{"formula": "SnSr2O4", "sg": "P42/ncm, no. 138", "case": "substitutional P on the O site (site 1 of 3), 1 out of 16", "xc": "HSE06", "ΔE_sub [eV]": 7.3}
{"formula": "InZn2Y8(010) surface", "sg": "C2/m, no. 12", "case": "film thickness 7.7 Å", "xc": "optPBE-vdW", "electron work function [eV]": 3.4}
{"formula": "InCuSe2", "sg": "I-42m, no. 121", "measured": "InCuSe2 (phase not stated): band gap = 1.01 eV (77 K, electroreflectance)", "xc": "HSE06", "computed Eg [eV]": 2.3}
{"formula": "InY4S2", "sg": "P21/m, no. 11", "case": "substitutional Ga on the In site, 1 out of 4", "xc": "r2SCAN", "ΔE_sub [eV]": 0.0}
{"formula": "SnMnSe4", "sg": "P2/m, no. 10", "case": "sheet, layer count 1", "xc": "rVV10", "energy of cleavage [J m⁻²]": 0.4}
{"formula": "CuMgP(11-20) surface", "sg": "P63mc, no. 186", "case": "film thickness 3.9 Å", "xc": "HSE12s", "valence band maximum below the vacuum level [eV]": 4.5}
{"formula": "RuOsTi2Hf4", "sg": "P4/mmm, no. 123", "xc": "r2SCAN", "cell volume per atom [Å3/atom]": 18}
{"formula": "TlRbI2", "sg": "R3m, no. 160", "xc": "HISS", "computed Eg [eV]": 3.9}